Computed values

Compound & Space group & Functional & Real part of the dielectric function at 633 nm & Imaginary part of the dielectric function at 633 nm \\
\hline
B33 PtZr & - & r2SCAN & -1.6 & 17 \\
PtY$_2$Ge$_2$ & P4/mbm, No. 127 & r2SCAN & 8.8 & 19 \\
Ti4ZnSnN2 & P-6m2 & r2SCAN & -0.23 & 20 \\
Zr2VN2 & C2/m & r2SCAN & 3.4 & 19 \\
TiVMoCo & P4mm & r2SCAN & -3.7 & 35 \\
GaAu$_2$Ba$_2$ & C2/m, No. 12 & r2SCAN & -8.3 & 12 \\
NiNbGe & Pnma, No. 62 & r2SCAN & 6.5 & 23 \\
IrRuBaB$_2$ & I$\bar{4}$m2, No. 119 & r2SCAN & 8.2 & 8.7 \\
BiAu$_4$Sb$_3$ & Pm$\bar{3}$m, No. 221 & r2SCAN & -22 & 23 \\
beta-MoGe2 & I4/mmm & r2SCAN & 34 & 32 \\
Al$_3$Zr$_2$Si$_2$ & C2/m, No. 12 & r2SCAN & 4.2 & 21 \\
Zn$_2$Ag$_3$Mg & P4/mmm, No. 123 & r2SCAN & -11 & 5.2 \\
CoFe$_2$Si & Immm, No. 71 & r2SCAN & 0.32 & 17 \\
Zr2BBi & P63/mmc & r2SCAN & -3.4 & 21 \\
Zn$_6$Ag$_5$Pt & Immm, No. 71 & r2SCAN & -16 & 3.6 \\
Ba3Pt2Ag3 & Cmcm & r2SCAN & 1.2 & 10 \\